First-principles data

| formula | case | theory | remark | result |
|---|---|---|---|---|
| monoclinic-phase HfO2(-111) without adsorbates | one impact of a neutral 25 eV Ar atom, incident along the normal, aimed at a point 0.1 Å from the highest atom, which is O, on a line that passes 0.10 Å from O at the top and 1.82 Å from Hf 0.9 Å below the top, slab at 0 K, depths below the host's highest atom, negative above it | r²SCAN molecular dynamics | one trajectory, not a mean | change in potential energy ΔU at t = 1.2 fs -0.01 eV; change in potential energy ΔU at t = 7.1 fs 0.15 eV; change in potential energy ΔU at t = 13.1 fs 1.82 eV; change in potential energy ΔU at t = 19.7 fs 8.66 eV; change in potential energy ΔU at t = 21.3 fs 10.02 eV; change in potential energy ΔU at t = 35.2 fs 14.41 eV |
| clean Si(100)-p(2×2) with buckled dimers | one impact of a neutral 25 eV Ar atom, incident along the normal, on a line that passes 1.31 Å from Si 0.7 Å below the top and 0.90 Å from Si 1.4 Å below the top, slab at 0 K, depths below the host's highest atom, negative above it | r²SCAN molecular dynamics | one trajectory, not a mean | change in potential energy ΔU at t = 393 fs 10.42 eV |
| uncovered W(110) substrate | one impact of a neutral 15 eV Ar atom, normal impact on a slab at 0 K, aimed 0.1 Å off center in the widest gap between top atoms, with top W atoms 1.57 and 1.73 Å off the incident axis, signed depth from the topmost host atom, negative outward | r²SCAN molecular dynamics | one trajectory, not a mean | change in potential energy ΔU at t = 52.1 fs 10.95 eV; change in potential energy ΔU at t = 70.2 fs 4.38 eV; change in potential energy ΔU at t = 82.6 fs 4.80 eV; change in potential energy ΔU at t = 94.1 fs 5.74 eV; change in potential energy ΔU at t = 105.5 fs 5.89 eV; change in potential energy ΔU at t = 150.3 fs 5.80 eV |
| β-Si3N4(0001) with 6.0 Cl and 6.0 NH per nm² | recoil ejection of H from the surface, kick along the outward normal to the H atom, which has 1 H-N bond to the surface and lies 1.01 Å below the highest atom, 1.50 nm² cell at 0 K, one trajectory after a recoil of 5.4 eV | r²SCAN molecular dynamics | - | change in potential energy ΔU at t = 1.81 fs 2.09 eV; change in potential energy ΔU at t = 4.44 fs 4.21 eV; change in potential energy ΔU at t = 10.61 fs 5.08 eV; change in potential energy ΔU at t = 20.3 fs 5.10 eV; change in potential energy ΔU at t = 28.58 fs 5.10 eV; change in potential energy ΔU at t = 36.31 fs 5.03 eV |
| rearranged form of α-cristobalite SiO2(101) with NH2 | recoil ejection of NH2 from the surface, kick along the outward normal to the group NH2 as a whole, which has 1 N-Si bond to the surface and whose N lies 0.89 Å below the highest atom, 1.63 nm² cell at 0 K, one trajectory after a recoil of 6.516 eV | r²SCAN molecular dynamics | - | change in potential energy ΔU at t = 6.23 fs 1.67 eV; change in potential energy ΔU at t = 14.63 fs 3.52 eV; change in potential energy ΔU at t = 24.56 fs 4.62 eV; change in potential energy ΔU at t = 39.56 fs 5.22 eV; change in potential energy ΔU at t = 58.04 fs 5.52 eV |
| GaN(0001), with three Cl for every four top Ga atoms | one impact of a neutral 25 eV Ne atom, incident along the normal, on a line that passes 1.42 Å from Cl 1.8 Å above the top and 0.16 Å from Ga 0.1 Å below the top, slab at 0 K, depths below the host's highest atom, negative above it | r²SCAN molecular dynamics | one trajectory, not a mean | change in potential energy ΔU at t = 0.8 fs -0.01 eV; change in potential energy ΔU at t = 5 fs 0.10 eV; change in potential energy ΔU at t = 9.3 fs 0.99 eV; change in potential energy ΔU at t = 13.7 fs 4.07 eV; change in potential energy ΔU at t = 18.5 fs 5.46 eV; change in potential energy ΔU at t = 23.5 fs 3.87 eV |
| (110)-oriented molybdenum with 3.6 × 10¹⁴ hydrogen atoms/cm² added to its bare surface | recoil ejection of Mo from the surface, kick along the outward normal to the Mo atom, which has 10 Mo-Mo and 1 Mo-H bonds to the surface and lies 1.07 Å below the highest atom, 0.84 nm² cell at 0 K, one trajectory after a recoil of 8.206 eV | r²SCAN molecular dynamics | - | change in potential energy ΔU at t = 13.99 fs 0.95 eV; change in potential energy ΔU at t = 27.19 fs 2.17 eV; change in potential energy ΔU at t = 42.59 fs 3.34 eV; change in potential energy ΔU at t = 60.19 fs 4.50 eV; change in potential energy ΔU at t = 79.99 fs 5.57 eV; change in potential energy ΔU at t = 104.19 fs 6.45 eV |
| bare Cu(111) | one impact of a neutral 25 eV Ne atom, incident along the normal, aimed at a point 0.1 Å from the highest Cu atom, on a line that passes 0.10 Å from Cu at the top and 1.36 Å from Cu 2.1 Å below the top, slab at 0 K, depths below the host's highest atom, negative above it | r²SCAN molecular dynamics | the pseudopotentials make the closest collision's repulsion too low; one trajectory, not a mean | change in potential energy ΔU at t = 0.8 fs -0.01 eV; change in potential energy ΔU at t = 5 fs 0.02 eV; change in potential energy ΔU at t = 9.3 fs 0.34 eV; change in potential energy ΔU at t = 13.6 fs 3.91 eV; change in potential energy ΔU at t = 18.5 fs 19.23 eV; change in potential energy ΔU at t = 23 fs 4.40 eV |